First-principles data

At the HSE06 hybrid DFT level, ordered Na0.25Li0.75BC (P-6m2) shows a second-order elastic constant C33 of 214.0 GPa, a second-order elastic constant C44 of 35.10 GPa, a maximum phonon frequency at Γ (simulation cell) of 1189 cm-1, an excess enthalpy over a mechanical mixture of P-6m2 NaBC and P-6m2 LiBC of 32.47 meV per atom and a polycrystalline Poisson's ratio ν (Hill average) of 0.206.

At the DFT (PBEsol) level, Ti8GaC4 (I4/m) shows a second-order elastic constant C33 of 341.9 GPa, a second-order elastic constant C44 of 104.7 GPa and a polycrystalline Poisson's ratio ν (Hill average) of 0.304.